Sn-substitutional Ga in freestanding ML 1T-SnSe2; HSE (remark: a further charge may be stable); highest stable charge: 2 e; lowest stable charge: -1 e
clean (001) face of TiSi2 in the C54 structure, Si atom (bonded to 3 H, and to Si and Ti of the surface) of intact adsorbed Si2H6, coverage 0.64 per nm²; r2SCAN ΔSCF on r2SCAN+rVV10 geometries (remark: not checked against measurements; the thin slab distorts; the surface is metastable, as it has a lower form; partly dissociated, with a bond stretched by over 18%; at best metastable, as a reacted form is lower); core-level Si 2p3/2 binding-energy shift (relative to Si bonded to 3 H and Si in gaseous Si2H6, after adding the adsorbate-free surface's work function): -2.87 eV; initial-state part of the Si 2p3/2 shift (relative to Si bonded to 3 H and Si in gaseous Si2H6, after adding the adsorbate-free surface's work function): 0.18 eV; final-state (screening) part of the Si 2p3/2 shift (relative to Si bonded to 3 H and Si in gaseous Si2H6, after adding the adsorbate-free surface's work function): -3.05 eV
the reaction Me-amd* → CH3NC(CH3)NCH2* + H* on Al-terminated RuAl(100), Me-amd: N,N'-dimethylacetamidinate; RPBE//rev-vdW-DF2; activation barrier from the adsorbed reactant: 1.75 eV
initially clean amorphous InGaZnO4 with 3.4 O atoms per nm² each replaced by 2 Br, removal of one surface atom as ZnBr2(g), 1.16 nm² cell; r2SCAN+rVV10 (remark: not checked against measurements; a rebuilt layer, which a real surface needn't reach; an upper bound; one patch of a glass that a learned potential made); removal energy (at the easiest site found, with any ligands taken from the surface): 2.74 eV
gaseous CH3N(CH3)CCH, 10 Pa in 100 Pa of N2; unimolecular rate theory on ωB97M(2)//PBE0-D3(BJ) (remark: the same calculation in ωB97M-V missed its lab check on main-group rates; faster routes may be missing); log10 of an upper bound on the total one-step unimolecular decomposition rate in s⁻¹ (100 °C): -21.5; log10 of an upper bound on the total one-step unimolecular decomposition rate in s⁻¹ (200 °C): -13.0; log10 of an upper bound on the total one-step unimolecular decomposition rate in s⁻¹ (300 °C): -7.4; log10 of an upper bound on the total one-step unimolecular decomposition rate in s⁻¹ (400 °C): -3.6; temperature at which an upper bound on the total one-step unimolecular decomposition rate reaches 0.01 s⁻¹: 455 °C
rutile TiO2 with 2 Y_Ti and 1 V_O per 8-f.u. cell, lowest arrangement found, (110) film at -2% biaxial strain, space group Cm, the ideal rutile cell's axes a ≤ b, single domain at 0 K and fixed strain; GGA-PBEsol (remark: the same calculation in r2SCAN+rVV10 missed its lab check; for one orientation of the dopants; the cell is polar, so this may be a frozen ferroelectric's response; its symmetry isn't settled; r2SCAN+rVV10 missed a lab check of how strain shifts anatase's soft mode; undoped rutile TiO2 comes out much too soft); polarization induced by 1 MV/cm (normal to the film, in the softer sense): 1.35 μC/cm²; energy density stored at 1 MV/cm (normal to the film, in the softer sense): 0.68 J/cm³
surface reaction RhCl(CO)2* + AlI2* ⟶ Rh(CO)2* + AlClI2* on the Al/Rh-terminated RhAl(110) slab; optB88-vdW//rev-vdW-DF2 (remark: this method puts whole depositions too far uphill; a pose with a barely broken bond is lower); reaction energy (each species adsorbed separately): -0.81 eV
pristine Ru(0001), bis(2,4-dimethylpentadienyl)ruthenium adsorbed on a full inhibitor layer of bis(dimethylamino)dimethylsilane (bound by SiMe2(NMe2)2 → SiC6H17N2* + ½ H2; 1.9 per nm²), less one molecule per cell,, 1.57 nm² cell; optB88-vdW//r2SCAN+rVV10 (remark: not checked against measurements); molecular adsorption energy (negative if bound): -0.26 eV